Crystal, Symmetry, Theory, Result
Cr2InS4, Fd-3m, r2SCAN meta-GGA, elastic tensor component C11 96.9 GPa; elastic tensor component C12 75.9 GPa; elastic tensor component C44 38.2 GPa
NaK2RbCl4, Cmcm, r2SCAN+rVV10 shifted to the HSE06 gap, energy at which direct absorption first reaches 1 per micrometre 6.16 eV; calculated energy difference ΔE (absorption onset minus band gap) 0.06 eV; energy at which direct absorption first reaches 10 per micrometre 7.13 eV; absorption coefficient at 589 nm from direct transitions 0.00 per μm; limiting efficiency of a 0.5-micrometre-thick solar cell based on the direct absorption spectrum 0.0 %
Ta4Nb2Sn3C3, C2/c, r2SCAN meta-GGA, mean Bader atomic volume of tantalum 13.9 Å^3; mean Bader atomic volume of niobium 13.8 Å^3; mean Bader atomic volume of tin 23.7 Å^3; mean Bader atomic volume of carbon 11.5 Å^3
Sc2Pd3Cu2, C2/m, r2SCAN meta-GGA, reflectivity for light of wavelength 450 nm 46 %; reflectivity for light of wavelength 550 nm 47 %; reflectivity for light of wavelength 633 nm 49 %; reflectivity for light of wavelength 650 nm 50 %